Calculations on a (10-10)-oriented surface of VMoF6 [R-3] (7.4 Å thick film) with PET-OMat-S (machine-learned potential) yield a surface energy of 0.8 J/m2. Calculations on a (001)-oriented surface of clinopyroxene NaFeGe2O6 (10.5 Å thick film) with r2SCAN meta-GGA (remark: not the ground state) yield a surface energy of 1.2 J/m2. Calculations on a (001)-oriented surface of epsilon1-tricopper germanide [Pmmn] (4.5 Å thick film) with r2SCAN meta-GGA yield a surface energy of 1.0 J/m2. Calculations on a (100)-oriented surface of Ag8Sn3 [C2/m] (13.6 Å thick film) with DFT (PBEsol) yield a surface energy of 0.9 J/m2. Calculations on the (100) surface of TaCo3 [I4/mmm] (5.4 Å film) with EAM (force field) yield a surface energy of 2.2 J/m2. With r2SCAN meta-GGA, we obtain for the (010) surface of Ba3MgGe2 [Ibam] (7.7 Å film) a surface energy of 0.4 J/m2. Calculations on a (100)-oriented surface of BaCuSn [P4/nmm] (4.7 Å thick film) with DFT (PBEsol) yield a surface energy of 0.7 J/m2. With r2SCAN meta-GGA, we obtain for the (100) surface of HfRuPdGa [I-4m2] (6.3 Å film) a surface energy of 2.1 J/m2. With DFT (PBEsol), we obtain for a (110)-oriented surface of TiFeIrGa [F-43m] (4.2 Å thick film) a surface energy of 2.3 J/m2. With r2SCAN meta-GGA, we obtain for a (110)-oriented surface of ZrTa2Nb3 [P4/mmm] (4.7 Å thick film) a surface energy of 2.1 J/m2. Calculations on the (100) surface of H2V2O5 [C2/m] (11.9 Å film) with HSE06 hybrid DFT (remark: doubtful: it includes the strain energy of another functional's geometry) yield a surface energy of 0.6 J/m2. With HSE06 hybrid DFT, we obtain for a (11-20)-oriented surface of Ti2In2N [R-3m] (9.4 Å thick film) (remark: doubtful: it includes the strain energy of another functional's geometry) a surface energy of 1.3 J/m2. With DFT (PBEsol), we obtain for a (100)-oriented surface of VW8 [I4/mmm] (18.8 Å thick film) a surface energy of 4.3 J/m2. Calculations on a (100)-oriented surface of CsCuBr3 (cesium tribromocuprate(II)) [I4/mmm] (3.7 Å thick film) with DFT (PBEsol) yield a surface energy of 0.2 J/m2. Calculations on a (110)-oriented surface of Sc2NiAl [P4/mmm] (11.3 Å thick film) with DFT (PBEsol) yield a surface energy of 1.5 J/m2. Calculations on the (110) surface of Zr5TiZn4 [P4/mmm] (9.2 Å film) with optB88-vdW (remark: doubtful: it includes the strain energy of another functional's geometry) yield a surface energy of 1.7 J/m2.